| compound | space group | case | method | remark | result | experimental value |
|---|---|---|---|---|---|---|
| HoIn<sub>6</sub>Na | P4/mmm | - | r2SCAN meta-GGA | - | ρ 7.41 g cm⁻³; decomposition energy (negative if stable) 29 meV/atom; density of states at the Fermi energy 0.33 per eV per atom | - |
| Li<sub>4</sub>Ni<sub>3</sub>Zn<sub>3</sub> | R3m | - | PET-OMat, quasi-harmonic to first order (on a structure that the potential relaxed and DFT didn't) | - | α<sub>L</sub> (directional avg., 300 K, ML potential) 22.8 ppm/K; Grüneisen parameter γ at 300 K (MLIP) 1.64; α<sub>a</sub>(300 K) from a machine-learned interatomic potential 22.2 ppm/K; linear thermal expansion coefficient along the b axis at 300 K from a machine-learned potential 22.2 ppm/K; coefficient of linear thermal expansion parallel to c at 300 K (machine learning force field) 24.1 ppm/K | - |
| MgNb<sub>2</sub>O<sub>9</sub>Pb<sub>3</sub> | Cmmm | gap: HSE06, wavelength: 589, thickness: 500 | HSE06 (with PBE's spin-orbit coupling added) | - | computed difference between the minimum direct and fundamental band gaps including spin–orbit coupling 0.14 eV | - |
| B<sub>4</sub>HfTa | P6/mmm | - | r2SCAN meta-GGA | - | E<sub>form</sub> -0.89 eV atom⁻¹ | - |
| F<sub>2</sub>O<sub>8</sub>P<sub>3</sub>Sc | P1 | - | r2SCAN meta-GGA | - | E<sub>form</sub> -2.77 eV atom⁻¹ | - |
| AgTe<sub>2</sub>Tm | P3m1 | - | HSE06 hybrid DFT | 4f levels left out | computed band gap 1.74 eV | - |
| monoclinic HfO<sub>2</sub> | - | - | r2SCAN+rVV10 | - | net magnetization 0.00 μB/atom | - |
| CaGa | Cmcm | - | PBEsol, harmonic | - | lowest Γ-point optical phonon frequency (PBEsol, negative if imaginary) 111 cm^-1; PBEsol wavenumber of the highest mode at q = 0 with no LO-TO correction 216 cm^-1; PBEsol-calculated frequency of the lowest-lying cell-doubling phonon (negative for an unstable mode) 43 cm^-1; largest imaginary phonon frequency from PBEsol (shown as negative, 0 if none) 0 cm^-1; highest phonon frequency calculated with PBEsol 216 cm^-1; PBEsol mean phonon frequency ⟨ω⟩ 134 cm^-1 | - |
| AlLi<sub>2</sub> | Cmcm | - | anisotropic Eliashberg theory in PBEsol | - | anisotropic Eliashberg T<sub>c</sub> 0.0 K | - |
| AuC<sub>3</sub>N<sub>3</sub>Zn | Aem2 | - | HSE06 hybrid DFT | - | computed smallest direct band-gap energy E<sub>g</sub>,dir 4.77 eV | - |
| Br<sub>5</sub>CeLi | I-4 | - | r2SCAN+rVV10 | - | E<sub>form</sub> -1.70 eV atom⁻¹ | - |
| Li2Al3Si | P-4m2 | - | r2SCAN meta-GGA | - | E<sub>form</sub> -0.01 eV atom⁻¹ | - |
| 6R-I<sub>2</sub>Pb | - | - | vdW-DF3-opt2 | - | E<sub>form</sub> -0.62 eV atom⁻¹ | I2Pb (CdI2 type, P-3m1): formation enthalpy = -0.6049 eV/atom (298 K) |
| BaP<sub>8</sub> | C2/m | - | r2SCAN meta-GGA | - | ρ 3.15 g cm⁻³; decomposition energy (negative if stable) 108 meV/atom; cohesive energy (E<sub>coh</sub>) 3.54 eV atom⁻¹; density of states at the Fermi energy 0.11 per eV per atom | - |
| MnN<sub>2</sub>Tb | P4/mmm | - | r2SCAN meta-GGA | 4f moments left out | net magnetization 0.00 μB/atom | - |
| BeSiYb | P6<sub>3</sub>/mmc | - | BEEF-vdW | - | volume 17.7 Å³ per atom | - |